Crystal	Symmetry	Case	Functional	Remark	Result
anatase TiO2	I41/amd	N on O's site next to Y on Ti's site, charge +1, C1 symmetry	RPBE at r2SCAN's lattice	-	N–O bond length at the defect 1.354 angstrom
In-Ga-Zn oxide (amorphous, 5:1:6 metal atomic ratio)	-	O atom (bonded to 1 Ga and 3 Zn; 2.72 Å from the defect) at an O vacancy holding two H (charge 0; as two H on metals; the missing O was bonded to 2 In and 1 Ga; nearest metals Ga at 1.8 Å, In at 2.1 Å, Zn at 3.0 Å, In at 3.2 Å and Zn at 3.4 Å)	r2SCAN meta-GGA	such values missed their lab check; a learned potential made the glass; includes a lasting rearrangement of the glass	NQCC C_Q for ¹⁷O 4.08 MHz; ηQ 0.54
t-Hf₀.₅Zr₀.₅O₂ (space group P42/nmc) co-doped with 6.25% Al and 6.25% Sc on cation sites plus 3.12% compensating V_O per O site	-	no applied stress, one SQS realization with cell contents Hf₁₄Zr₁₄Al₂Sc₂O₆₂	HSE06 on r2SCAN+rVV10 geometries	not checked against measurements; the tetragonal cell is distorted, and is tetragonal only on average	calculated E_gap (counting any defect levels) 5.65 eV
clean (110) surface of RuAl	-	surface Al atom (bonded to 6 Ru and 3 Al, and to Cl of the adsorbate; level with the adsorbate-free surface's top heavy atom) beside reacted ClF3 (split into Cl (on Al and Ru), F (on Al and Ru) and 2 × F (on Al)), surface coverage 1.00 nm⁻²	r2SCAN ΔSCF on r2SCAN+rVV10 geometries	its lab check passed, but had no case like this; its calibration, in a metal, may not carry over; other products may be lower	BE(Al 2p3/2) relative to the Fermi edge with single-line experimental calibration 72.28 eV
hydroxylated monoclinic ZrO₂(1̄11) with 4.5 bridging OH nm⁻²	-	reaction O-H* + Ru(EtCp)2 → O-Ru(EtCp)* + EtCpH (Ru(EtCp)2 = bis(ethylcyclopentadienyl)ruthenium) at a full inhibitor layer of butanal (bound by butanal + H* → C4H9O*; 3.0 per nm²), less one molecule per cell,, slab cell with a surface area of 1.33 nm²	optB88-vdW//r2SCAN+rVV10	not checked against measurements; an unconfirmed saddle	apparent activation energy relative to the separated reactants 0.93 eV; activation energy from the adsorbed state 2.28 eV; transition-state energy difference between the inhibited and uninhibited surfaces (inhibited − uninhibited, each at its best site) 0.40 eV
single Ir adatom at a B-type step on Ir(111) with 50% Mn in the edge row, at every other site	-	-	GGA-PBEsol	the adatom is metastable, as it's lower once it enters or rearranges the surface; the added element's arrangement is assumed	ΔE(terrace → step foot) -1.075 eV
a-InZnO (In:Zn = 1:3)	-	In atom (bonded to 5 O; 3.67 Å from the defect) at an O vacancy (charge +2; the missing O was bonded to 3 In and 1 Zn; nearest metals In at 2.0 Å, In at 2.2 Å, In at 2.6 Å, Zn at 2.8 Å and Zn at 2.9 Å)	r2SCAN meta-GGA	not checked against measurements; a learned potential made the glass; includes a lasting rearrangement of the glass; without the cell's charged background, about 0.2 eV higher per unit of positive charge; with the core hole its sign may differ	In 1s binding energy shift without final-state effects, relative to the In average in the defect-free film 0.30 eV; ΔEB(In 1s, initial state) with respect to the same site in the defect-free cell -0.01 eV
single W atom on free-standing graphene with a divacancy, 4 rim atoms replaced by N and O in turn	-	-	HSE06+rVV10 on r2SCAN+rVV10 geometries	not checked against measurements; a trap on the path costs more to leave; assumes that the spin changes freely; leaving the opening costs more	ΔE‡ for passage through the sheet, relative to the landing site 2.34 eV